Computed values

[PBEsol on r2SCAN+rVV10 geometries] freestanding (110)-oriented film of TiO2 in the α-PbO2 structure (Pbcn, 4 cation layers thick), top and bottom surfaces each with 2 H2O added per 35 Å², Miller indices of the 4.5 × 5.5 × 4.9 Å cell (remark: not checked against measurements; these methods wrongly put other TiO2 phases below rutile): energy relative to the bulk rutile (P42/mnm) phase and free H2O at 0 K = -86.4 meV per cation, energy of the crystal that it was cut from relative to the bulk rutile (P42/mnm) phase = -23.0 meV per cation